DFT results

- low-density amorphous InGaZnO4 (5.53 g/cm³), Zn atom (bonded to 4 O; 3.60 Å from the defect) at an O vacancy holding two H (charge 0; as two H on metals; the missing O was bonded to 2 In and 1 Zn; nearest metals In at 2.0 Å, Zn at 2.1 Å, In at 2.1 Å, Zn at 3.6 Å and Zn at 3.6 Å): LAK on r2SCAN geometries (remark: such values missed their lab check; a learned potential made the glass) ⁶⁷Zn NQCC (C_Q) -20.6 MHz